DFT results

At the RPBE level, the (210) surface of MnFeGa (Pnma) (remark: on (210), next to Fe, Ga and Mn) shows a barrier to splitting gaseous N2 in RPBE of 1.53 eV, a transition-state energy for splitting N2 in RPBE of 1.53 eV and an energy of N2's fragments side by side in RPBE of -0.02 eV. At the RPBE level, NiGeSb (010) (No. 61) (remark: on (010), nearest to Ge and Ni) shows a barrier to splitting gaseous N2 in RPBE of 4.18 eV, a transition-state energy for splitting N2 in RPBE of 4.18 eV and an energy of N2's fragments side by side in RPBE of 3.60 eV. According to RPBE, the (101) face of manganese cobalt phosphide Mn3CoP4 (No. 6) (remark: on the second side of (101), next to Mn and P) has a barrier to splitting gaseous N2 in RPBE of 2.32 eV, an energy of N2's fragments side by side in RPBE of 1.81 eV and a transition-state energy for splitting N2 in RPBE of 2.321 eV. At the RPBE level, D03 Mn3Si (110) (remark: on (110), next to Mn) shows a barrier to splitting gaseous N2 in RPBE of 0.75 eV and a transition-state energy for splitting N2 in RPBE of 0.755 eV. At the RPBE level, the (10-11) face of Sc12ZrAl3 intermetallic (No. 187) (remark: on the second side of (10−11), with the saddle 2.77 eV below the gas) shows a barrier to splitting gaseous N2 in RPBE of 0.00 eV. According to RPBE, the (0001) surface of hexagonal Mn3Sn (P63/mmc) (remark: on the second side of (0001), next to Mn) has a barrier to splitting gaseous N2 in RPBE of 1.56 eV, a transition-state energy for splitting N2 in RPBE of 1.556 eV and an energy of N2's fragments side by side in RPBE of -1.72 eV. At the RPBE level, the (01-11) face of W2Al intermetallic (No. 164) (remark: on (01−11), next to W) shows a barrier to splitting gaseous N2 in RPBE of 0.14 eV.